First-principles data

[r²SCAN with HSE06 band edges] BaSi₂P₂ (P4₂mc), N_{P} center, in the growth environment that most promotes this defect: ΔEf(q = 0) with the Fermi energy at the VBM = 1.53 eV
[r²SCAN+rVV10 with HSE06 band edges] ordered Hg₀.₅Cd₀.₅S (Pmn2₁), Hᵢ center, in the growth environment that most promotes this defect: ΔEf(q = +1) with the Fermi energy at the VBM = 0.11 eV, ΔEf(q = 0) with the Fermi energy at the VBM = 1.35 eV